First-principles data

formula, symmetry, system, functional, result
La2 O4 Si1, P1̄, -, DFT-r2SCAN, mass density 5.37 g/cc; energy above the convex hull of competing phases 53 meV atom⁻¹; cohesive energy (E_coh) 6.75 eV atom⁻¹
In2W2O5, Pbca, -, DFT-r2SCAN, mass density 8.45 g/cc; energy above the convex hull of competing phases 27 meV atom⁻¹; cohesive energy (E_coh) 5.60 eV atom⁻¹; DOS(EF) 0.20 per eV per atom
Fe6BP2, P-62m, -, revTPSS, mass density 7.45 g/cc; DOS(EF) 0.55 per eV per atom
F6 K1 Na1 Ti1, P4/nmm, -, DFT-r2SCAN, mass density 2.62 g/cc; energy above the convex hull of competing phases 0 meV atom⁻¹; cohesive energy (E_coh) 4.82 eV atom⁻¹
TiCrAs, P-62m, -, DFT-r2SCAN, mass density 6.48 g/cc; energy above the convex hull of competing phases 82 meV atom⁻¹; cohesive energy (E_coh) 4.31 eV atom⁻¹; DOS(EF) 0.68 per eV per atom
Y3SnAs2, P-3m1, -, DFT-r2SCAN, mass density 5.63 g/cc; energy above the convex hull of competing phases 54 meV atom⁻¹; cohesive energy (E_coh) 5.00 eV atom⁻¹; DOS(EF) 0.23 per eV per atom
HgGeMoBr6, P4/nmm, -, r²SCAN+rVV10, mass density 4.73 g/cc; energy above the convex hull of competing phases 268 meV atom⁻¹; cohesive energy (E_coh) 2.57 eV atom⁻¹; DOS(EF) 0.18 per eV per atom
Ga2 Ge7, R3̄m, -, DFT-PBEsol, mass density 5.31 g/cc; DOS(EF) 0.06 per eV per atom
As6 Ge5 Po1 Zn4, F4̄3m, -, DFT-r2SCAN, mass density 5.63 g/cc; energy above the convex hull of competing phases 62 meV atom⁻¹; cohesive energy (E_coh) 2.94 eV atom⁻¹; DOS(EF) 0.06 per eV per atom
Ba1 Se4 V1, Pc, -, DFT-r2SCAN, mass density 5.33 g/cc; energy above the convex hull of competing phases 7 meV atom⁻¹; cohesive energy (E_coh) 4.04 eV atom⁻¹
Gd2 Ni2 O5, P1̄, -, r²SCAN+U, mass density 7.35 g/cc; energy above the convex hull of competing phases 101 meV atom⁻¹
C1 Zr9, P6₃22, -, DFT-r2SCAN, mass density 6.31 g/cc; energy above the convex hull of competing phases 56 meV atom⁻¹; cohesive energy (E_coh) 6.05 eV atom⁻¹; DOS(EF) 0.85 per eV per atom
As1 Ba2, P2₁/c, -, r²SCAN+rVV10, mass density 4.54 g/cc; cohesive energy (E_coh) 3.62 eV atom⁻¹
BaGe2NbN5, P212121, -, DFT-r2SCAN, mass density 5.29 g/cc; energy above the convex hull of competing phases 6 meV atom⁻¹; cohesive energy (E_coh) 5.17 eV atom⁻¹
Cs3Cd2NbS6, C2/c, -, r²SCAN+rVV10, mass density 3.84 g/cc; cohesive energy (E_coh) 3.70 eV atom⁻¹
MnAl2Sn, P42/mnm, no spin, DFT-r2SCAN, mass density 5.36 g/cc; cohesive energy (E_coh) 3.34 eV atom⁻¹